Computed values

Compound & Space group & Functional & Static relative permittivity \\
\hline
MgBe$_4$CdTe$_6$ (magnesium beryllium cadmium telluride) & P3, #143 & r²SCAN & 8.7 \\
Cs4RbAgO2Te & P4/mmm & r2SCAN+D4 & 9.2 \\